Calculated properties

Ba2Au3SnSb4 (space group C222), Sr at the Ba position (Sr_Ba), 1-in-6 replacement by r²SCAN+rVV10 → density of states within about 0.4 eV of the Fermi level 0.304 states/eV per atom
Sc3GaO (space group Pmmm) by HSE06 hybrid DFT → theoretical band gap 0.00 eV
RuCo2CuAl4 (space group C2/m), Mn substituting for Co, 1 in 8 by HSE06 hybrid DFT → substitution energy 2.11 eV
Sc3RhNi2Si3 (space group Amm2) by DFT (PBEsol) → reflectance at 589 nm 47.84 %, refractive index at 589 nm 3.329, extinction coefficient at 589 nm 2.605, refractive index at 193 nm 1.692, extinction coefficient at 193 nm 2.054